First-principles data

Crystal, Space group, Theory, Remark, Formation energy [eV/atom]
hafnium niobium tungsten oxide (Hf₂NbWO₈), "P1, No. 1", DFT-LDA, doubtful: it includes the strain energy of another functional's geometry, -3.1
ordered W₀.₂₅Mo₀.₇₅N, "P3̄m1, No. 164", PET-MAD-S 1.6 (machine-learned potential), -, -0.4